Computed values

PBEsol run on BiBa2H (P4/nmm, tetragonal) finished: volume = 31.7 Å³ per atom
r2SCAN run on Ni6Fe5Si (C2/m, monoclinic) finished: formation energy = -0.17 eV per atom
PBEsol run on A15 InNb3, +1.5% uniaxial strain along [110] finished: density of states within about 0.2 eV of the Fermi level = 1.445 states/eV per atom, energy relative to the unstrained cell = -1.808 meV/atom, uniaxial stress, positive in tension = -0.559 GPa
LDA run on Pb3NiBa (I4mm, tetragonal) finished: density of states within about 0.2 eV of the Fermi level = 0.400 states/eV per atom
PBEsol run on NaKPH (P3m1, trigonal) finished: bulk modulus = 19 GPa
MACE-MPA-0 (machine-learned potential) run on Mg4HfTiO8 (P-1) (remark: without LO-TO splitting) finished: highest zone-center phonon frequency = 703 cm⁻¹
r2SCAN run on chromium(III) hydride (CrH3) (Pm-3m, cubic) finished: elastic Debye temperature = 1010 K
HSE06 run on CoTa8 (I4/mmm, tetragonal), -3% biaxial strain in the (001) plane finished: volume = 16.6 Å³ per atom
PBEsol run on RbTlZn2P2 (P-3m1) finished: elastic constant C33 = 55.43 GPa, elastic constant C44 = 18.99 GPa, Poisson's ratio (Hill average) = 0.243, longitudinal speed of sound in a polycrystal = 3.814 km/s, transverse speed of sound in a polycrystal = 2.221 km/s, elastic Debye temperature = 254.1 K
MN12-SX run on AsSe (C2/c), at 4.5 GPa finished: calculated band gap = 1.46 eV [expt.: AsSe (amorphous) at ambient pressure: optical gap = 1.55 eV (298 K, photon energy where absorption coefficient is about 8 cm-1, optical transmission)]
HSE06 run on SnHgCu2S3Se (Cm, monoclinic) finished: calculated band gap = 0.66 eV
PBEsol run on Co2SrBa3O9 (P-3m1, trigonal) finished: formation energy = -1.89 eV per atom
GFN1-xTB (tight binding) run on Mo2Ti2SSe7 (P3m1, trigonal) (remark: doubtful: it relaxed to a cell whose proportions differ from the given one's by over 8%) finished: calculated band gap = 0.00 eV
r2SCAN run on RhIn2 (Pnma) finished: density of states within about 0.4 eV of the Fermi level = 0.355 states/eV per atom, energy relative to the Fm-3m structure = -2.07 meV/atom
OFR2 run on TaHfS2Se2 (C2/m, monoclinic), -2.25% biaxial strain in the (100) plane, other dimensions held finished: density of states within about 0.2 eV of the Fermi level = 0.331 states/eV per atom
PBEsol run on Co6WNb (P-3m1, trigonal), on the lattice of NbWIr6 finished: net magnetic moment = 0.36 μB per atom
HSE06 run on Co5Mo (Cmmm, orthorhombic), on the lattice of FeCo5 finished: calculated band gap = 0.00 eV
MS-PBEl run on Zr7HfC4O (R3m, rhombohedral) finished: volume = 15.7 Å³ per atom
SevenNet-l3i5 (machine-learned potential) run on W2Lu2C3 (C2/m, monoclinic) (remark: without LO-TO splitting) finished: highest zone-center phonon frequency = 734 cm⁻¹
TM run on AgLuKFrCl6 (F-43m, cubic) finished: mean electron effective mass = 0.36 electron masses
WC run on neptunium (Np) (Im-3m, cubic) finished: density of states within about 0.2 eV of the Fermi level = 3.301 states/eV per atom, mean Fermi velocity = 2.930 10⁵ m/s
HSE06 run on Au5Mo (P2/m, monoclinic), +0.8% biaxial strain in the (001) plane finished: calculated band gap = 0.00 eV
PBEsol run on CoNbGe (Pnma, orthorhombic), +2.25% uniaxial strain along [001] finished: density of states within about 0.4 eV of the Fermi level = 0.630 states/eV per atom, energy relative to the unstrained cell = 5.128 meV/atom, uniaxial stress, positive in tension = 5.303 GPa
RPA@r2SCAN run on CoMnN2 (I-42d, tetragonal) finished: formation energy = 0.02 eV per atom